Simulation summary

A15 Mo3Pt, Ir_Pt, 25% Ir doping; r2SCAN+SOC (remark: doubtful); mean density of states in a window of roughly ±0.4 eV centred on EF: 0.996 states/eV per atom
Hf4Nb2Al3C3 [C2/c], neutral H_i, 24-site supercell; LAK; mean density of states in a window of roughly ±0.4 eV centred on EF: 0.280 states/eV per atom
Sr5Bi3 [P63/mcm], Ca substituting for Sr (3-fold site), 1 in 20; HSEsol; mean density of states in a window of roughly ±0.4 eV centred on EF: 0.236 states/eV per atom
Hf6PtSn [Pm-3]; GGA-PBEsol; mean density of states in a window of roughly ±0.4 eV centred on EF: 0.934 states/eV per atom
TaNbC [P3m1], vanadium-for-niobium substitution, 11.1% V doping; optB88-vdW; mean density of states in a window of roughly ±0.4 eV centred on EF: 0.397 states/eV per atom
NbN [P-62m]; OFR2; mean density of states in a window of roughly ±0.4 eV centred on EF: 0.157 states/eV per atom
CrIr8 [I4/mmm], Au_Ir (next to 1 Cr and 11 Ir), sublattice concentration 1/24; r2SCAN+rVV10+SOC; mean density of states in a window of roughly ±0.4 eV centred on EF: 0.813 states/eV per atom
Y2Sn3Sb [I41/amd], In_Sn (12-fold site), sublattice concentration 1/12; r²SCAN; mean density of states in a window of roughly ±0.4 eV centred on EF: 0.375 states/eV per atom